Computed values

Nb₅Mo₄Ru (space group P4/mmm) by PBEsol → lowest optical phonon frequency at Γ (imaginary shown as negative) 53.07 cm^-1
palmierite-type Ba₃Nb₂O₈, substitutional Hf impurity at the Nb site, 1-in-4 replacement by PBEsol → substitutional energy 1.97 eV
Zr₃GaN₂ (space group P6₃/mmc), substitutional Pb impurity at the Ga site, 1-in-6 replacement by HSE06 → N(E) within ~0.4 eV of EF 0.326 states/eV per atom
W2S2SeTe (space group Cm) by rev-vdW-DF2 (remark: doubtful) → conduction-band effective mass 0.50 m0
PdSn₂ (space group Fm3̄m), neutral antisite Sn on the Pd sublattice, Sn-rich limit, 24-atom supercell by HSE06 (remark: doubtful: it includes the strain energy of another functional's geometry) → formation energy E_f 1.47 eV
PbSnTe₂, (112̄0)-oriented film, film thickness ~9 Å, {110}-oriented with respect to the parent cubic axes by r2SCAN → ionization potential (IP) 4.59 eV
Cs₂RbScF₆ (space group Fm3̄m), (110) facet, film thickness 9.9 Å by HISS+SOC → ionization potential (IP) 9.49 eV
HfZr₃N₄O₂ (space group Amm2) by MACE-MPA-0 (machine-learned potential) → shear sound speed (polycrystalline) 2.317 km s⁻¹, Debye characteristic temperature from elastic data 298.0 K